Simulation summary

Calculations on a (110) slab of orthorhombic ZrNb5 (space group #65) (outermost layer half a plane of Zr, subsurface Nb) with DFT (r2SCAN) yield an outward displacement of the outermost Zr atoms relative to the slab centre of -0.19 Å.
Calculations on the (11-1) surface of Ca2Ir2Si (space group C2/c) (ending in Ca over Si) with DFT (r2SCAN) yield an outward displacement of the outermost Ca atoms relative to the slab centre of 0.00 Å.
With DFT (r2SCAN), we obtain for a (111) slab of orthorhombic SrCaCuGeSi2 (space group #69) (outermost layer GeSi, subsurface SrCa) an outward displacement of the outermost Si atoms relative to the slab centre of -0.13 Å and an outward displacement of the outermost Ge atoms relative to the slab centre of -0.16 Å.
Calculations on a (110) slab of orthorhombic AgHg2BS4 (space group #31) (outermost layer Ag, subsurface S) with DFT (r2SCAN) yield an outward displacement of the outermost Ag atoms relative to the slab centre of -0.58 Å.
With DFT (r2SCAN), we obtain for a (100) slab of orthorhombic BaGa2B2O7 (space group #63) (outermost layer half a plane of BaO, subsurface B) an outward displacement of the outermost Ba atoms relative to the slab centre of -0.20 Å and an outward displacement of the outermost O atoms relative to the slab centre of -0.04 Å.
Calculations on a (010) slab of triclinic AgMoF6 (space group #2) (outermost layer F, subsurface 2 F) with r²SCAN+U yield an outward displacement of the outermost F atoms relative to the slab centre of 0.03 Å.
With DFT (r2SCAN), we obtain for a (0001) slab of hexagonal YbZnIn (space group #194) (outermost layer half a plane of Yb, subsurface ZnIn) an outward displacement of the outermost Yb atoms relative to the slab centre of -0.24 Å.
With DFT (r2SCAN), we obtain for the (100) surface of Mn3Si (space group Pmmn) (ending in Mn3Si over Mn3Si) an outward displacement of the outermost Si atoms relative to the slab centre of 0.03 Å.
Calculations on a (010) slab of orthorhombic SrSn (space group #63) (outermost layer Sr, subsurface Sn) with DFT (r2SCAN) yield an outward displacement of the outermost Sr atoms relative to the slab centre of -0.11 Å.
Calculations on a (01-12) slab of 3R-CuInO2 (outermost layer O, subsurface CuIn) with DFT (r2SCAN) yield an outward displacement of the outermost O atoms relative to the slab centre of -0.04 Å.
Calculations on a (112) slab of tetragonal Ca3ZnO4 (space group #123) (outermost layer CaO, subsurface CaZnO2) with DFT (r2SCAN) yield an outward displacement of the outermost O atoms relative to the slab centre of -0.11 Å and an outward displacement of the outermost Ca atoms relative to the slab centre of -0.07 Å.
Calculations on a (110) slab of chalcopyrite CuFeS2 (outermost layer CuFeS2, subsurface CuFeS2) with DFT (r2SCAN) yield an outward displacement of the outermost Cu atoms relative to the slab centre of -0.56 Å and an outward displacement of the outermost Fe atoms relative to the slab centre of -0.87 Å.
Calculations on the (101) surface of rutile MgF2 (space group P42/mnm) (ending in F over Mg) with DFT (r2SCAN) yield an outward displacement of the outermost F atoms relative to the slab centre of -0.05 Å.
Calculations on a (100) slab of monoclinic Hf3N4 (space group #12) (outermost layer half a plane of Hf, subsurface N) with DFT (r2SCAN) yield an outward displacement of the outermost Hf atoms relative to the slab centre of -0.32 Å.
Calculations on a (001) slab of triclinic K3Os(SO2)(CN)4·H2O (space group #2) (outermost layer H (out of NH), subsurface H, O, 2 K, 2 N, O, 2 C, N (out of NH) and S) with r²SCAN+rVV10 yield an outward displacement of the outermost H atoms relative to the slab centre of -2.11 Å.
With DFT (r2SCAN), we obtain for a (100) slab of cubic ordered Mg0.5Zn0.5Ag (space group #225) (outermost layer half a plane of Ag, subsurface MgZn) an outward displacement of the outermost Ag atoms relative to the slab centre of -0.23 Å.
Calculations on a (001) slab of orthorhombic VCr2AlB4 (space group #47) (outermost layer half a plane of Al, subsurface Cr) with DFT (r2SCAN) yield an outward displacement of the outermost Al atoms relative to the slab centre of 0.00 Å.
With DFT (r2SCAN), we obtain for a (10-14) slab of rhombohedral Ti2In2N (space group #166) (outermost layer TiIn, subsurface N) an outward displacement of the outermost Ti atoms relative to the slab centre of -0.29 Å and an outward displacement of the outermost In atoms relative to the slab centre of 0.14 Å.
Calculations on a (001) slab of tetragonal CuZn2AlSe4 (space group #121) (outermost layer half a plane of Zn, subsurface 2 Se) with DFT (r2SCAN) yield an outward displacement of the outermost Zn atoms relative to the slab centre of -1.30 Å.
With DFT (r2SCAN), we obtain for a (010) slab of orthorhombic La3SiN4F (space group #62) (outermost layer La, subsurface N) an outward displacement of the outermost La atoms relative to the slab centre of 0.01 Å.
With r²SCAN+U, we obtain for a (010) slab of orthorhombic Sr2Mn2O5 (space group #55) (outermost layer half a plane of O, subsurface O and Mn) an outward displacement of the outermost O atoms relative to the slab centre of -0.25 Å.
Calculations on the (100) surface of HfIr3 (space group Pm-3m) (ending in half a plane of Ir over HfIr) with DFT (r2SCAN) yield an outward displacement of the outermost Ir atoms relative to the slab centre of -0.24 Å.
With r²SCAN+rVV10, we obtain for a (001) slab of monoclinic C8H4ClN2OTl (space group #14) (outermost layer half a plane of H, subsurface Cl) an outward displacement of the outermost H atoms relative to the slab centre of 0.04 Å.
With DFT (r2SCAN), we obtain for a (100) slab of monoclinic CsSO3F (space group #14) (outermost layer O, subsurface O and CsS) an outward displacement of the outermost O atoms relative to the slab centre of -0.13 Å.